First-principles data

Formula  Symmetry  Case  Method  d_min(B-Ru) [Å]
Ru  P6_3/mmc  Al_Ru-B_i pair, 96-site cell, d_pair = 2.10 Å, 2 host neighbors in common, CN(B–Ru) = 5  r²SCAN  2.01